Simulation summary

rev-vdW-DF2//r²SCAN+rVV10 run on initially bare m-HfO2(-111) at an oxygen replacement density of 5.3 nm⁻², with 2 Br taking the place of each O, removal of one surface atom as HfBr4(g), 1.31 nm² cell (remark: not checked against measurements; a rebuilt layer, which a real surface needn't reach; an upper bound) finished: energy cost of removal at the easiest site found, with any ligands abstracted from the surface = 2.23 eV
r²SCAN (VASP) run on Ge (Fd-3m, no. 227), Se solute atom at an Ge lattice site, coherent TB on (111),, charge 0 (remark: not checked against measurements) finished: segregation energy at the site closest to the fault plane (negative = bound) = -0.099 eV, segregation energy at the lowest-energy site near the fault (negative = bound) = -0.195 eV, change in fault energy per 1% of sites, estimated for a dilute random solid solution = -5.2 mJ/m²
PBEsol ΔSCF on r²SCAN geometries run on diamond cubic Si, Te_Si–O_i center, charge 0, atom: O with 2 Si at 1.60 to 1.63 Å, part of the defect (remark: such values missed their lab check; one k-point can split like atoms by about 0.3 eV; less sure, as charge may have moved towards the hole) finished: O 1s core-level binding energy shift relative to interstitial O in charge state 0 = 0.37 eV
r²SCAN with half a core hole run on low-density a-InGaZnO4 (ρ = 5.24 g/cm³), O atom (neighbours Zn at 1.90 Å (which has 3 O), Ga at 1.96 Å (5 O), In at 2.23 Å (5 O), In at 2.49 Å (5 O); 3.26 Å from the defect) at an O vacancy (charge +2; the missing O was bonded to 1 Ga and 2 Zn; nearest metals Zn at 2.1 Å, Zn at 3.1 Å, Zn at 3.3 Å, Zn at 3.4 Å and In at 3.4 Å) (remark: such values missed their lab check; a learned potential made the glass; includes a lasting rearrangement of the glass) finished: ΔE_onset (O K-edge XAS, relative to the same atom without the defect) = -0.51 eV, ΔE_centroid (O K-edge XAS, relative to the same atom without the defect) = -0.25 eV
r²SCAN+rVV10 run on clean tungsten (110) surface, bis(ethylcyclopentadienyl)ruthenium adsorbed on a full inhibitor layer of (dimethylamino)trimethylsilane (bound by SiMe3(NMe2) → SiC5H14N* + ½ H2; 2.0 per nm²), less one molecule per cell,, 1.48 nm² cell (remark: not checked against measurements) finished: adsorption energy for molecular (undissociated) adsorption, negative if favorable = -1.39 eV
transition-state theory on HSE06-D3(BJ)//r²SCAN+rVV10 run on a-Al2O3 (7.2 OH/nm²), reaction C2H5* + H2 → C2H6 + H* at a full inhibitor layer of iodoethane (bound by EtI + H* → C2H5* + HI; 4.5 per nm²), 1.11 nm² cell, gas at 10 Pa (remark: r2SCAN+rVV10 missed its lab check on layers' densities and losses; one patch of a glass that a learned potential made; the slab has a lower form; with estimated vibrations) finished: log k (base 10, k in s⁻¹) for the surface reaction from the adsorbed state at 250 °C = -26.5
r²SCAN+rVV10 run on Si27C18O45H54 model of porous organosilicate glass (SiCOH) with two methyls for every three silicon atoms, reaction Si-O + HF → Si-F + H-O of one molecule with one Si-O bond, at one 1.63 Å bond picked as typical, with the attacked Si bonded to 3 O and 1 C, and the leaving O to 2 Si at an angle of 133° to the bond (remark: this method missed its lab check on reaction energies; the glass is a bond-switching model) finished: reaction energy relative to the gas-phase molecule and the pristine glass (negative = exothermic) = -0.37 eV
r²SCAN-D4//ωB97X-D3(BJ) run on gas-phase dissociative electron attachment e⁻ + MoO2Cl(OiPr) → MoO2Cl⁻ + OiPr (remark: not checked against measurements; a ground state's spin is unsure) finished: thermodynamic threshold energy at 0 K = 2.00 eV
GGA-PBEsol run on GaN (P63mc, no. 186), wurtzite structure, under a constant hydrostatic tension of 2 GPa, in shear on (0001) along [1-100], other stresses relaxed, stress and strain counted from the hydrostatic state finished: true shear stress at a shear strain of 21% = 16.0 GPa, true shear stress at a shear strain of 24.5% = 17.6 GPa, true shear stress at a shear strain of 28% = 18.9 GPa, true shear stress at a shear strain of 31.5% = 19.7 GPa, true shear stress at a shear strain of 33.3% = 19.8 GPa, true shear stress at a shear strain of 35% = 19.7 GPa
r²SCAN+rVV10//rev-vdW-DF2 run on AlH(CH3)2I(ads) → AlH(CH3)I(ads) + CH3(ads) on Al3Ti(110) with Al termination (remark: the same calculation in rev-vdW-DF2 missed its lab check; a bond is so stretched that an adsorbate may be little more than its pieces; only an estimate, as no saddle converged) finished: forward activation barrier from the adsorbed reactant = 0.15 eV
PBEsol ΔSCF on r²SCAN geometries run on W(001)/o-Hf0.5Zr0.5O2/W(001) heterostructure with excess O at an areal density of 6.0 nm⁻², added O atom (bonded to 4 W at 1.95 to 2.12 Å; in the electrode's outer plane that the polarization points away from) at interstitial O (in the electrode's outer plane that the polarization points away from) in a stack (remark: atoms' shifts narrowly missed their lab check; one small model of the interface; the stack has a lower, rebuilt form; the shift's zero is unsure by a few tenths of an eV) finished: core-level O 1s binding-energy shift (relative to the mean line 3 to 5.5 Å from the metal in the orthorhombic Hf0.5Zr0.5O2 without the defect) = 1.53 eV, initial-state part of the O 1s shift (relative to the mean line 3 to 5.5 Å from the metal in the orthorhombic Hf0.5Zr0.5O2 without the defect) = 2.14 eV, final-state (screening) part of the O 1s shift (relative to the mean line 3 to 5.5 Å from the metal in the orthorhombic Hf0.5Zr0.5O2 without the defect) = -0.61 eV
ωB97M-V//ωB97X-D3(BJ) run on gas-phase dissociation HfMeF⁻ → HfMe⁻ + F (remark: not checked against measurements) finished: D(0 K) = 7.34 eV
r²SCAN + Boltzmann transport run on Si-terminated fluorite CoSi2(111) under a thin melt-quenched Al2O3 layer, layer of 51 atoms per nm², mean of 2 samples, cut with its top layer 0.77 Å above the next (Co) layer, 147 Å² surface cell (remark: this method missed its lab check on pure metals; a learned potential made the layer) finished: diffuse scattering fraction 1 - p (0 for specular scattering) = 0.828, excess resistivity × film thickness per surface, thick-film limit = 15.63 μΩ cm nm
r²SCAN+rVV10//rev-vdW-DF2 run on CH3N(C)CCHN(CH2)CH2* → CH2N(CH2)CHC* + CH3NC* over Ni-terminated δ-Ni2Si (100) (b < a < c) (remark: not checked against measurements) finished: reaction energy relative to isolated adsorbed species, without coadsorbate interactions = -0.30 eV
rev-vdW-DF2//r²SCAN+rVV10 run on a-SiO2 substrate with 4.1 Si-CH3 sites per square nanometre, Mo(CO)6 adsorbed, 1.45 nm² cell (remark: not checked against measurements; one patch of a glass that a learned potential made; the slab may have a lower form) finished: adsorption energy for molecular (undissociated) adsorption, negative if favorable = -0.46 eV
r²SCAN+rVV10 run on 50% Zr-substituted polar orthorhombic HfO2 (Pca21) with layer-by-layer dopant filling of adjacent cation planes normal to a, stress-free, Hf16Zr16O64 cell, lowest unconstrained path found for polarization reversal in 32 formula units finished: V/N_cation at the transition state = 33.17 Å3, calculated VBM–CBM gap (at the transition state) = 4.4 eV
TASK on r²SCAN geometries run on InAs (F-43m) with Cd on 3.12% of the In sites (5.6×10²⁰ cm⁻³), periodic array of neutral dopants, at the undoped r2SCAN+rVV10 lattice, no spin-orbit coupling (remark: not checked against measurements) finished: number of delocalised holes introduced per dopant = 1
PBEsol on r²SCAN geometries run on CoSi2 (Fm-3m, no. 225), Ge_Co, rich limits set by the pure elements or spontaneous vacancies, ignoring other compounds (remark: not checked against measurements) finished: E_sol(Ge), Co-rich, μ_Ge = E_bulk(Ge) = 2.39 eV, E_sol(Ge), Si-rich, μ_Ge = E_bulk(Ge) = 0.66 eV
r²SCAN+rVV10 run on Mo on S's site in free-standing monolayer MoS2 (2H) under 2% biaxial tension finished: favoured charge state q for EF in the middle of the gap = 0.00 e
r²SCAN run on zircon-type O4SiZr, P_Zr finished: number of unpaired electrons in the +1 charge state = 0.0, number of unpaired electrons in the -1 charge state = 0.0, number of unpaired electrons in the -2 charge state = 1, number of unpaired electrons in the -3 charge state = 0.0, on-site magnetic moment of P in the -2 charge state, integrated over the PAW sphere = 0.42 μB
GGA-PBEsol run on eta-MgZn2 (P63/mmc), r2SCAN structure finished: average Fermi velocity = 9.05 ×10⁵ m/s
PBEsol on rescaled r²SCAN geometries run on NTi (Fm-3m, no. 225), self-supporting film (orientation (100), thickness 1.48 nm), 7 atomic layers, 300 K, current along [001] (remark: not checked against measurements) finished: conductance per unit width in the ballistic limit = 22.0 G₀/nm, G_ballistic/A = 1.16 ×10¹⁵ S/m², ballistic conductance per unit area normalised by its bulk value = 1.02, σ/σ_bulk in the constant relaxation time approximation with τ = τ_bulk = 0.919
harmonic transition-state theory on RPBE//rev-vdW-DF2 run on elementary step Zn(C2H5)(acac)* → Zn(C2H5)* + acac* over the Ir(111) slab, acac: acetylacetonate finished: log10 k_fwd (s⁻¹) at 200 °C = 13.0, log10 k_fwd (s⁻¹) at 300 °C = 13.1, log10 k_fwd (s⁻¹) at 400 °C = 13.1, lg(k_rev/s⁻¹) at 300 °C, site-normalised, unit coverages = 9.1, log10 of the reaction probability per incident gas molecule at 300 °C = -7.4
r²SCAN run on a-InGaZnO (In:Ga:Zn = 2:1:3), O atom (neighbours Zn at 1.93 Å (which has 5 O), In at 2.03 Å (4 O), In at 2.08 Å (5 O); 3.21 Å from the defect) at an O vacancy (charge +1; the missing O was bonded to 1 In and 2 Zn; nearest metals Zn at 1.5 Å, In at 2.0 Å, Zn at 2.6 Å, Zn at 3.3 Å and Zn at 3.4 Å) (remark: a learned potential made the glass; it may ionize in a larger cell; this form is never the stable one in HSE06) finished: site-projected s spin magnetisation (PAW sphere) = 0.006 electrons, α minus β p-electron population in the atom's PAW sphere = 0.064 electrons
r²SCAN run on a-InGaZnO (In:Ga:Zn = 3:2:1), O atom (neighbours Ga at 1.91 Å (which has 4 O), In at 2.10 Å (6 O), In at 2.11 Å (5 O); 2.44 Å from the defect) at an O vacancy holding one H (charge -1; as H on metal; the missing O was bonded to 2 In and 2 Ga; nearest metals Ga at 2.0 Å, In at 2.1 Å, In at 2.2 Å, Ga at 2.2 Å and In at 3.5 Å) (remark: such values missed their lab check; a learned potential made the glass; metals trap two of the electrons, and in HSE06 such forms are almost never as stable as charge +1) finished: ¹⁷O quadrupolar coupling constant C_Q = 2.60 MHz, electric-field-gradient (EFG) asymmetry η = 0.87
r²SCAN-D4/SMD//B3LYP-D4 with no outer waters run on aqueous conversion of [Ta(HPO4)(OH)3(H2O)2] (distorted octahedral, singlet, ligand bound by 1 phosphoryl O, protonated at phosphoryl O) to [Ta(HPO4)(OH)3(H2O)] (octahedral, singlet, ligand bound by 2 phosphoryl O, protonated at phosphoryl O), balanced by liquid water; ligand, in any protonation state: phosphate (remark: not checked against measurements) finished: standard Gibbs energy change at 25 °C = 0.0 kJ mol⁻¹
HSE run on anatase (O2Ti), Mg_i, in the lowest form on its migration path (remark: not checked against measurements) finished: relaxation volume of the defect with charge +2, electron chemical potential at the VBM = 7.2 Å3, relaxation volume at charge +2, Fermi level at the bottom of the conduction band = 6.8 Å3
r²SCAN run on a-InGaZnO (In:Ga:Zn = 1:1:2), Ga atom (bonded to 4 O; 3.74 Å from the defect) (the higher in shift of 2 such) at an O vacancy holding one H (charge +1; as H on metal; the missing O was bonded to 1 In and 2 Zn; nearest metals Zn at 1.8 Å, Zn at 1.9 Å, In at 2.8 Å, Zn at 2.8 Å and Zn at 3.3 Å) (remark: not checked against measurements; a learned potential made the glass; without the cell's charged background, about 0.2 eV higher per unit of positive charge; with the core hole its sign may differ) finished: initial-state contribution to the Ga 1s binding energy shift from the average over Ga atoms in the defect-free film = -0.27 eV, ΔEB(Ga 1s, initial state) with respect to the same site in the defect-free cell = -0.03 eV
r²SCAN+rVV10 run on Hf-doped rutile TiO2 (1 Hf replacing Ti in 8 formula units), stress-free, space group C2/m, the ideal rutile cell's axes a ≤ b (remark: this method missed its lab check; undoped rutile TiO2 comes out much too soft) finished: wavenumber of the soft transverse optical phonon polarised along a = 52 1/cm, b-axis soft-mode frequency = 52 1/cm, soft-mode frequency (E ∥ c) = 77 1/cm, fraction of the a-axis ionic permittivity due to the soft mode = 0.28, soft-mode dielectric strength normalised to the sum over all polar phonons (E ∥ b) = 0.28, soft-mode dielectric strength normalised to the sum over all polar phonons (E ∥ c) = 0.55
DLPNO-CCSD(T)/CBS//B3LYP-D4 plus ωB97M-V/SMD solvation with no outer waters and a literature proton hydration energy run on [Sn(C3H4N2)(H2O)3]²⁺(aq) ⇌ [Sn(C3H4N2)(OH)(H2O)2]⁺(aq) + H⁺(aq), ligand, in any protonation state: pyrazole (remark: the same calculation in ωB97M-V/SMD missed its lab check; the method's mean absolute error on like measurements is 4.4 log units) finished: acid dissociation constant (pKa) at 25 °C = -1.1
harmonic transition-state theory on r²SCAN+rVV10//rev-vdW-DF2 run on reaction AlH2(N(CH3)2)* → AlH2* + N(CH3)2* on Al-terminated γ-TiAl(110) (remark: the same calculation in rev-vdW-DF2 missed its lab check on barriers; the slab's lower magnetic state isn't used) finished: log10 k_fwd (s⁻¹) at 200 °C = 3.7, log10 k_fwd (s⁻¹) at 300 °C = 5.4, log10 k_fwd (s⁻¹) at 400 °C = 6.6, lg(k_rev/s⁻¹) at 300 °C, site-normalised, unit coverages = 8.3, log10 of the reaction probability per incident gas molecule at 300 °C = 0.0
transition-state theory on r²SCAN+rVV10 (no better than guessing on published processes) run on clean W(110) vs. a-Si3N4 bearing 4.3 NH2/nm² and 4.3 NH/nm², initial uptake of bis(ethylbenzene)molybdenum after the inhibitor trimethoxy(propyl)silane (100 Pa; a full layer wherever it stays), precursor at 10 Pa (remark: this method missed its lab check on sticking probabilities; first steps on ideal surfaces, not a film's selectivity; one patch of a glass that a learned potential made; the slab has a lower form; this approach missed its lab check on selectivity) finished: log10[uptake rate on W(110) / uptake rate on Si3N4] at 150 °C = -2.4